Simulation summary

When monoclinic SnHgCu2S2Te2 (C2) is calculated with PET-OMat-S (machine-learned potential), the shear modulus (Hill average) is 21.17 GPa, the Young's modulus (Hill average) is 55.80 GPa, the Poisson's ratio (Hill average) is 0.318, the longitudinal speed of sound in a polycrystal is 3.615 km/s, the transverse speed of sound in a polycrystal is 1.867 km/s and the elastic Debye temperature is 209.6 K. When triclinic MgSr2BaTe4 (P-1) is calculated with SevenNet-l3i5 (machine-learned potential), the shear modulus (Hill average) is 14.52 GPa, the Young's modulus (Hill average) is 37.95 GPa, the highest zone-centre vibration of the computed cell is 158.6 cm⁻¹, the energy relative to the P2/m order with 46% unlike pairs is -20.42 meV/atom, the Poisson's ratio (Hill average) is 0.307 and the longitudinal speed of sound in a polycrystal is 3.297 km/s. We ran PET-OMAD-S (machine-learned potential) on orthorhombic Sc4CSeS2 (Cccm) and found that its shear modulus (Hill average) is 67.49 GPa, its Young's modulus (Hill average) is 166.8 GPa, its highest zone-centre vibration of the computed cell is 530.1 cm⁻¹, its energy relative to the I4/mmm order is 11.89 meV/atom, its Poisson's ratio (Hill average) is 0.236 and its longitudinal speed of sound in a polycrystal is 6.850 km/s. We ran MACE-MPA-0 (machine-learned potential) on cubic ZnPtFeTi (F-43m) and found that its shear modulus (Hill average) is 28.99 GPa, its Young's modulus (Hill average) is 82.25 GPa, its elastic constant C11 is 257.4 GPa, its elastic constant C12 is 79.83 GPa, its elastic constant C13 is 167.1 GPa and its elastic constant C33 is 171.7 GPa. We ran PET-OMat-S (machine-learned potential) on orthorhombic Co5Ta3 (Cmmm) and found that its shear modulus (Hill average) is 69.71 GPa, its Young's modulus (Hill average) is 189.6 GPa, its Poisson's ratio (Hill average) is 0.360, its longitudinal speed of sound in a polycrystal is 4.921 km/s, its transverse speed of sound in a polycrystal is 2.304 km/s and its elastic Debye temperature is 326.5 K. We ran SevenNet-0 (machine-learned potential) on La3Pd4Zn4 (Immm) and found that its shear modulus (Hill average) is 10.31 GPa, its Young's modulus (Hill average) is 29.60 GPa, its Poisson's ratio (Hill average) is 0.436, its longitudinal speed of sound in a polycrystal is 3.365 km/s, its transverse speed of sound in a polycrystal is 1.135 km/s and its elastic Debye temperature is 139.7 K. We ran SevenNet-l3i5 (machine-learned potential) on tetragonal Pt3Cr (I4/mmm) and found that its shear modulus (Hill average) is 84.34 GPa, its Young's modulus (Hill average) is 225.8 GPa, its elastic constant C11 is 307.5 GPa, its elastic constant C12 is 204.8 GPa, its elastic constant C13 is 190.7 GPa and its elastic constant C33 is 313.0 GPa. We ran rVV10 on fluorite-type MgF2 (Fm-3m) and found that its shear modulus (Hill average) is 37.33 GPa, its Young's modulus (Hill average) is 100.8 GPa, its elastic constant C11 is 279.2 GPa, its elastic constant C12 is 29.44 GPa and its elastic constant C44 is 11.38 GPa. Experimentally, MgF2 (P42/mnm) has a shear modulus of 53.9 GPa and a Young's modulus of 114.37 GPa (ceramic, Irtran 1, hot-pressed). When orthorhombic Al4PtCo3 (Pmmm) is calculated with SevenNet-0 (machine-learned potential) (remark: doubtful: it relaxed to a cell whose proportions differ from the given one's by over 8%), the shear modulus (Hill average) is 50.12 GPa, the Young's modulus (Hill average) is 137.4 GPa, the Poisson's ratio (Hill average) is 0.371, the longitudinal speed of sound in a polycrystal is 5.517 km/s, the transverse speed of sound in a polycrystal is 2.500 km/s and the elastic Debye temperature is 362.4 K. We ran CHGNet 0.3.0 (machine-learned potential) on rhombohedral RhLiSi2O6 (R3) and found that its shear modulus (Hill average) is 87.95 GPa, its Young's modulus (Hill average) is 228.1 GPa, its elastic constant C11 is 345.8 GPa, its elastic constant C12 is 143.9 GPa, its elastic constant C13 is 100.1 GPa and its elastic constant C33 is 310.6 GPa. When hexagonal PtZr3Hf3Sb2 (P-62m) is calculated with PET-OMat-S (machine-learned potential), the shear modulus (Hill average) is 46.04 GPa, the Young's modulus (Hill average) is 122.3 GPa, the elastic constant C11 is 185.8 GPa, the elastic constant C12 is 81.03 GPa, the elastic constant C13 is 102.6 GPa and the elastic constant C33 is 131.4 GPa. We ran SevenNet-0 (machine-learned potential) on hexagonal HgBaGe (P63/mmc) and found that its shear modulus (Hill average) is 11.33 GPa, its Young's modulus (Hill average) is 30.62 GPa, its elastic constant C11 is 58.60 GPa, its elastic constant C12 is 36.18 GPa, its elastic constant C13 is 24.25 GPa and its elastic constant C33 is 36.83 GPa. When Rh2B3 (P63/mmc) is calculated with MACE-MPA-0 (machine-learned potential) (remark: doubtful: it relaxed to a cell whose proportions differ from the given one's by over 8%), the shear modulus (Hill average) is 92.55 GPa, the Young's modulus (Hill average) is 245.2 GPa, the elastic constant C11 is 282.8 GPa, the elastic constant C12 is 150.2 GPa, the elastic constant C13 is 198.1 GPa and the elastic constant C33 is 590.9 GPa. We ran SevenNet-l3i5 (machine-learned potential) on orthorhombic InIrSr (Pnma) and found that its shear modulus (Hill average) is 21.18 GPa, its Young's modulus (Hill average) is 57.61 GPa, its Poisson's ratio (Hill average) is 0.360, its longitudinal speed of sound in a polycrystal is 3.291 km/s, its transverse speed of sound in a polycrystal is 1.539 km/s and its elastic Debye temperature is 177.8 K. We ran PET-OMAD-S (machine-learned potential) on orthorhombic AlScY2N4 (Cmmm) and found that its shear modulus (Hill average) is 115.4 GPa, its Young's modulus (Hill average) is 283.0 GPa, its Poisson's ratio (Hill average) is 0.227, its longitudinal speed of sound in a polycrystal is 7.974 km/s, its transverse speed of sound in a polycrystal is 4.741 km/s and its elastic Debye temperature is 675.8 K. When Ge6SiO8 (F-43m) is calculated with SevenNet-0 (machine-learned potential), the shear modulus (Hill average) is 19.02 GPa, the Young's modulus (Hill average) is 48.32 GPa, the elastic constant C11 is 54.33 GPa, the elastic constant C12 is 25.39 GPa, the elastic constant C44 is 22.84 GPa and the Poisson's ratio (Hill average) is 0.270.